Simulation summary

compound	space group	system	theory	remark	result
H-elimination step cyclo[C(CHCH3)CHCHCHCHCH]* → cyclo[C(CHCH2)CHCHCHCHCH]* + H* on an Mo(321) slab	-	-	rev-vdW-DF2	-	carbon-hydrogen distance in the activated complex (bond being broken) 1.48 Å; imaginary frequency of the transition state (magnitude, rigid slab) 993 cm⁻¹; q_ads(TS), net Bader charge -1.32 e; zero-point energy correction to the forward activation energy -0.13 eV
substrate-free Hf0.5Zr0.5O2 film with a thickness of 8 cation layers, cut parallel to the (101) plane of the polar Pca21 crystal	-	3 H2O adsorbed for every 37 Å² of each face, alternately stacked Hf and Zr planes, polar direction parallel to c	r²SCAN+rVV10	not checked against measurements; it may have no barrier to the lower form; only metastable	deviation of the cation interplanar spacing d_1,2 from its bulk value (planes indexed from the surface with positive polarization charge) -12.9 %; deviation of the cation interplanar spacing d_2,3 from its bulk value (planes indexed from the surface with positive polarization charge) 4.7 %; deviation of the cation interplanar spacing d_3,4 from its bulk value (planes indexed from the surface with positive polarization charge) 1.0 %; deviation of the cation interplanar spacing d_4,5 from its bulk value (planes indexed from the surface with positive polarization charge) 0.5 %; deviation of the cation interplanar spacing d_5,6 from its bulk value (planes indexed from the surface with positive polarization charge) 1.5 %; deviation of the cation interplanar spacing d_6,7 from its bulk value (planes indexed from the surface with positive polarization charge) 0.0 %
low quartz (SiO2)	-	Au_i defect, charge state +2, total spin 1/2, approximate point group C2	r²SCAN on HSE06 geometries	-	N↑ − N↓ summed over all Au atoms 0.55 electrons; N↑ − N↓ summed over all O atoms 0.46 electrons; N↑ − N↓ summed over all Si atoms -0.01 electrons
fourth transition state in the aqueous cleavage of the Ti-N bond of Ti(OH)3-NHTi(OH)3 (a cluster model of the oxidised surface of a nitride of Ti) by H2O2 (keeping its O-O bond)	-	3 further explicit waters, etchant at 1 mol/L, a path on which the metal first binds the new group; at this point: Ti-N breaks	B3LYP-D4/C-PCM	-	Ti-N bond distance (bond to the leaving group) 3.016 Å; absolute value of the imaginary frequency 67 cm⁻¹
β-Si3N4(0001) with 6.0 NH2 and 6.0 NH per nm²	-	reaction N-SiH(NMe2)2* + N2H4 → N-SiH(NMe2)(NHNH2)* + HNMe2 (co-reactant's ligand exchange; following N-H* + SiH(NMe2)3 → N-SiH(NMe2)2* + HNMe2; the grafted Si is bonded to one NH of the surface), 1.50 nm² cell	ωB97M-V//r²SCAN+rVV10	r2SCAN+rVV10 missed its lab check on barriers; a higher saddle may lie on the way	surface reaction barrier from the adsorbed reactant, E_act 1.76 eV; relative energy of the transition state (zero = separated reactants) 1.27 eV; energy barrier of the reverse surface reaction, from adsorbed products 1.49 eV; overall reaction barrier, maximum energy rise from any state to a subsequent state, including product desorption 1.76 eV
the gas-phase reaction Si(NMe2)3(hfac) → Si(NMe2)3 + hfac	-	hfac: hexafluoroacetylacetonato	a collision-limit estimate on ωB97M-V//PBE0-D3(BJ)	not checked against measurements	upper bound on log10(k∞/s⁻¹) at 200 °C -30.7; upper bound on log10(k∞/s⁻¹) at 300 °C -21.5; upper bound on log10(k∞/s⁻¹) at 400 °C -15.0
reduced-density amorphous InGaZnO4 (ρ = 5.24 g cm⁻³)	-	O atom (neighbours Zn at 1.82 Å (which has 3 O), Ga at 1.88 Å (4 O), Zn at 1.90 Å (4 O); 2.99 Å from the defect) at an O vacancy (charge 0; the missing O was bonded to 2 Ga and 1 Zn; nearest metals Ga at 1.6 Å, Ga at 1.7 Å, Zn at 2.6 Å, Ga at 3.3 Å and Zn at 3.5 Å)	LAK with a full core hole on r²SCAN geometries	such values missed their lab check; a learned potential made the glass	O K-edge onset energy relative to that of the same atom in the defect-free cell -0.74 eV; ΔE_centroid (O K-edge XAS, relative to the same atom without the defect) 0.14 eV
gas-phase dissociative ionization e⁻ + SiMe2(NC4H8) → SiMe2 + NC4H8⁺ (rearranged) + 2 e⁻	-	ligand: pyrrolidino	ωB97M-V//ωB97X-D3(BJ)	not checked against measurements	0 K thermochemical limit for the reaction 7.94 eV
Si–O bond cleavage in Si(OH)3-OTi(OH)3 (titanium silicate cluster model) by OH⁻ in aqueous solution	-	1 M etchant, 3 more waters treated explicitly, associative channel	ωB97M-V/SMD//B3LYP-D4	this method missed its lab check; the change with temperature is unreliable; the metal has fewer neighbors than in many solids, so may react far more easily than its film; the metal may hold too few waters; forms with a further bridge, which can be much lower, were left out	Gibbs free energy barrier at 80 °C (largest rise from the reactants or any preceding minimum) 82.9 kJ/mol; log₁₀(k_TST/s⁻¹) per bond (80 °C, [etchant] = 1 M) 0.6
a-Hf2Si2O5N2	-	reaction Si-O + HF → Si-F + H-O of one molecule with one Si-O bond, at one 1.59 Å bond picked as typical, with the attacked Si bonded to 2 O and 2 N, and the leaving O to 1 Si and 1 Hf at an angle of 171° to the bond	r²SCAN on r²SCAN+rVV10 geometries	the same calculation in r2SCAN+rVV10 missed its lab check on reaction energies; a learned potential made the glass; other bonds change too; the search is unsure in glasses with a metal; the attacked bond doesn't fully break	ΔE_rxn (vs. free molecule + empty glass, negative = favourable) -0.29 eV
Cu2O(100) with 5.6 bridging OH per 100 Å² (model for the native oxide on copper)	-	reaction Ru(C6H6)(chd) → Ru(C6H6)* + chd (Ru(C6H6)(chd) = (benzene)(1,3-cyclohexadiene)ruthenium), slab cell with a surface area of 1.43 nm²	HSE06-D3(BJ)//r²SCAN+rVV10	not checked against measurements	overall reaction energy, separated reactants to separated products 1.82 eV
zinc blende AlN with Mg on 8.33% of the cation sites and Zr on 8.33% of the cation sites	-	stress-free, one quasi-random Al40Mg4Zr4N48 cell	DFT (PBEsol)	not checked against measurements	total energy difference with respect to the wurtzite phase 51.9 meV per formula unit
Cl at a Ni site of the [1-10] Σ9 (221) symmetric tilt grain boundary in NiAl with the CsCl structure	-	preferred segregation site, areal solute density 1/0.74 nm⁻²	r2SCAN meta-GGA	-	nearest Al neighbour distance from the Cl solute 2.19 Å; nearest Ni neighbour distance from the Cl solute 2.30 Å; V_Vor(Cl solute) 15.3 Å³
bare monoclinic HfO2(-111)	-	Cl atom (bonded to Ti) of intact adsorbed TiCl4, coverage 0.76 per nm²	r²SCAN ΔSCF on r²SCAN+rVV10 geometries	not checked against measurements	Cl 2p3/2 binding energy minus that of Cl bonded to Ti in gaseous TiCl4 -1.69 eV; initial-state Cl 2p3/2 chemical shift referenced to Ti-bonded Cl in the free TiCl4 molecule -0.52 eV; core-hole screening part of the Cl 2p3/2 CLS relative to Cl bonded to Ti in an isolated TiCl4 molecule -1.17 eV
AlN(0001)-(2×2):H with N adatoms	-	reaction NH2(g) + H* → NH3(g) (abstraction by a radical) at a surface N adatom, lateral cell area of 1.00 nm²	rev-vdW-DF2//r²SCAN+rVV10	not checked against measurements	reaction energy ΔE, separated reactants → separated products 0.16 eV
Al(C2H5) adsorbed on the Al/Ir termination of IrAl(110)	-	-	rev-vdW-DF2	-	shortest interfacial Al–Ir bond, adsorbate Al to surface Ir 2.47 Å; shortest aluminum-aluminum bond from adsorbate to surface 2.90 Å; intramolecular Al–C bond length of the adsorbed species 1.96 Å; intramolecular C–H bond length of the adsorbed species 1.10 Å; length of the C–C bond in the adsorbed state 1.54 Å
H3O⁺-promoted acid hydrolysis of the Si–N bond at the Si(OH)2-NH unit of the silicon nitride model ring Si(OH)2NH(SiH2NH)2 in water	-	1 M etchant, 3 more waters treated explicitly, associative channel	B3LYP-D4/C-PCM	this method missed its lab check; ωB97M-V's Si-N barriers are far below those from measured etch rates	Gibbs free energy increase at 25 °C between the two points that define the ωB97M-V barrier 52.3 kJ/mol
orthorhombic TiSi2	Fddd, #70	random distribution of interstitial hydrogen, c = 2.9/100 per lattice site, no phonons, direction-averaged	PBEsol + Kubo-Greenwood	not checked against measurements; the extrapolation to zero broadening is over 20% unsure; may be somewhat high, as the method gives the perfect crystal a resistivity too	residual resistivity ρ0 4.2 uOhm cm; ρ_res/c (c = defect concentration) 1.5 μΩ cm per % of sites
a-In-Zn-O (cation ratio In:Zn = 1:1)	-	O atom (bonded to 2 In and 2 Zn; 2.83 Å from the defect) at an O vacancy holding two H (charge 0; as two H on metals; the missing O was bonded to 2 In and 1 Zn; nearest metals Zn at 1.9 Å, In at 2.0 Å, In at 2.1 Å, In at 3.1 Å and In at 3.4 Å)	LAK on r²SCAN geometries	such values missed their lab check; a learned potential made the glass; includes a lasting rearrangement of the glass	¹⁷O quadrupole coupling C_Q (eQV_zz/h) 2.47 MHz
O-site N in amorphous In-Ga mixed oxide ([In]:[Ga] = 1:2)	-	-	HSE06 hybrid DFT	a learned potential made the glass; not checked against measurements, and a related check on crystals missed; a single hole may be bound too weakly	spread (1σ) of the +1/0 defect transition level over sites 0.47 eV; spread (1σ) of the 0/-1 defect transition level over sites 0.59 eV; RMS deviation of E(+1/0) − EV from its site average 0.50 eV; RMS deviation of E(0/-1) − EV from its site average 0.57 eV
In-Ga-Zn oxide (amorphous, 1:4:1 metal atomic ratio)	-	Ga atom (bonded to 4 O; 3.62 Å from the defect) at interstitial H (charge +1; as a hydroxyl; nearest metals Ga at 2.5 Å, Zn at 2.5 Å, In at 3.0 Å, Ga at 3.4 Å and In at 3.4 Å)	HSE06 on r²SCAN geometries	such values missed their lab check; a learned potential made the glass	⁷¹Ga quadrupolar coupling constant C_Q -5.8 MHz
TiBr* + H* → Ti* + HBr* over the N/Ti-terminated TiN (100) surface	-	-	optB88-vdW//rev-vdW-DF2	the same calculation in rev-vdW-DF2 missed its lab check; freeing the products takes more than this barrier; no saddle, and the path may rise further; a reactant or product has no intact minimum	Ea along the proposed path (from separately adsorbed reactants) 2.18 eV
Si(100)(2×1) saturated with one OH/H pair per dimer (all OH on one side of the row)	-	reaction Si-H* + SiMe3(NMe2) → Si-SiMe3* + HNMe2 (SiMe3(NMe2) = (dimethylamino)trimethylsilane), slab cell with a surface area of 1.18 nm²	ωB97M-V//r²SCAN+rVV10	not checked against measurements	E(adsorbed products) − E(separated reactants) -0.21 eV; overall reaction energy, separated reactants to separated products 0.11 eV; desorption energy E_des of the gas-phase product 0.32 eV
gas-phase dissociative electron attachment e⁻ + Sn(O)Me → SnO⁻ + CH3	-	-	ωB97M-V//ωB97X-D3(BJ)	not checked against measurements	0 K thermochemical limit for the reaction -0.02 eV
initially bare Ru(0001), after adsorbing 4.0 Br per nm²	-	0.76 nm² cell	RPBE//r²SCAN+rVV10	r2SCAN+rVV10 missed its lab check on level shifts	E_vac − EF 4.42 eV; modification-induced work function change, ΔΦ -0.37 eV
single gas-phase pair of neutral I and Ba atoms	-	lowest electronic state found, relative to the separated-atom limit	scalar-relativistic Hartree-Fock	not checked against measurements	interatomic potential energy U(r) at r = 0.35 Å 10497.7 eV; interatomic potential energy U(r) at r = 0.4 Å 7306.6 eV; interatomic potential energy U(r) at r = 0.45 Å 5239.0 eV; interatomic potential energy U(r) at r = 0.5 Å 3836.1 eV; interatomic potential energy U(r) at r = 0.6 Å 2122.8 eV; interatomic potential energy U(r) at r = 0.7 Å 1296.6 eV
gaseous IrCp(CO)(OH2)	-	name: aqua(carbonyl)(cyclopentadienyl)iridium	ωB97M-V//ωB97X-D3(BJ)	not checked against measurements	ionization energy without geometry relaxation 6.43 eV; adiabatic IP 6.16 eV; EA (vertical) 0.01 eV; adiabatic electron affinity (anion is a weakly bound complex of fragments) 1.22 eV; vertical detachment energy of the anion (weakly bound fragments) 2.17 eV
adsorbed CCCC on Al-terminated Al3Ta(110)	-	-	optB88-vdW//rev-vdW-DF2	the same calculation in rev-vdW-DF2 missed its lab check	formation energy referenced to gas-phase CH4 and H2 7.38 eV
amorphous TiO2 with an OH density of 4.1 per nm², holding the product of O-H* + MoO2Cl2 → O-MoO2Cl* + HCl	-	reaction MoO2Cl* + H2 → MoHOCl(OH)*, 10 Pa gas pressure, 1.46 nm² cell	transition-state theory on rev-vdW-DF2//r²SCAN+rVV10	not checked against measurements; one patch of a glass that a learned potential made; the precursor's own reaction is doubtful; the product can fall back, so it assumes a further step that takes 1 s; with estimated vibrations	log10 of the site-normalised net rate (s⁻¹) at 150 °C, parallel reactions not considered -16.4; log10 of the site-normalised net rate (s⁻¹) at 250 °C, parallel reactions not considered -14.9; log10 of the site-normalised net rate (s⁻¹) at 350 °C, parallel reactions not considered -14.4; log10 of the site-normalised net rate (s⁻¹) at 450 °C, parallel reactions not considered -14.1
CH3N(C)CH2CNCH(ads) → CH3N(C)CH2CNC(ads) + H(ads) on the Ni(111) surface	-	-	harmonic transition-state theory on RPBE//rev-vdW-DF2	-	log10 of the forward rate constant in s⁻¹ at 200 °C 8.0; log10 of the forward rate constant in s⁻¹ at 300 °C 8.9; log10 of the forward rate constant in s⁻¹ at 400 °C 9.5; log10 of the reverse reaction rate per site in s⁻¹ at unit coverages and 300 °C 7.1
an isolated pair of neutral Cl and Se atoms	-	lowest electronic state found, relative to the separate atoms	scalar-relativistic PBE0	not checked against measurements	interatomic potential energy U(r) at r = 1.8 Å -1.263 eV; interatomic potential energy U(r) at r = 2 Å -2.687 eV
amorphous In-Ga-Zn oxide (In:Ga:Zn = 5:1:6)	-	O atom (bonded to 1 In and 3 Zn; 3.49 Å from the defect) (the higher in coupling of 2 such) at an O vacancy holding one H (charge -1; as H on metal; the missing O was bonded to 2 In and 2 Zn; nearest metals Zn at 1.8 Å, In at 2.0 Å, Zn at 2.3 Å, In at 2.7 Å and In at 3.7 Å)	r2SCAN meta-GGA	such values missed their lab check; a learned potential made the glass; it may ionize in a larger cell; metals trap two of the electrons, and in HSE06 such forms are almost never as stable as charge +1	¹⁷O quadrupole coupling C_Q (eQV_zz/h) 2.95 MHz; electric field gradient asymmetry parameter 0.64